NaCdAsO4 (Pnma) was studied in r2SCAN, where its K0 equals 80 GPa.
Sr3Cu3Zn (No. 44) was studied in r2SCAN, where its K0 equals 31 GPa.
Within PBEsol, ThCr2Si2-type SrCo2Si2 is found to have a formation enthalpy of -0.6 eV/atom.
The (001) surface of Ruddlesden-Popper SrLa2Al2O7 (I4/mmm) was studied in the study of adsorption in HSE06+D4 (starting from r2SCAN's structures), where its F* adsorption energy ΔE_ads (hybrid DFT, HSE06+D4) equals 0.786 eV.
Within r2SCAN, the wurtzite-derived CdGeN2(110) surface (remark: may be polar) is found to have a surface energy of 1.7 J m⁻².
Within HSE06, SrCaYRuO6 (No. 4) is found to have a calculated band gap of 2.5 eV.
ZrCo2Si2 (No. 139) was studied in PBEsol, where its calculated band gap equals 0.0 eV.
Within r2SCAN, Pt2In3 (No. 164) is found to have a K0 of 128 GPa.
Interstitial B in Ge5Si11 (P1) was studied in r2SCAN, where its partial atomic volume of a single added B atom equals 2.4 Å³ and its ΔM_tot of the cell on adding one B atom equals 1 μ_B.
Within r2SCAN, against HSE06's band edges, B on the Ge site in Cu2GeO3 (No. 9) is found to have a trap depth of the deepest defect level, relative to the nearest band edge of 0.63 eV.
Within r2SCAN+rVV10, Bi2S (No. 164) is found to have a net spin moment of 0.0 Bohr magnetons per atom.
mullite-type Bi2Ga4O9 was studied in r2SCAN, with the LDA for the positron, where its positron lifetime in the defect-free lattice equals 183 ps.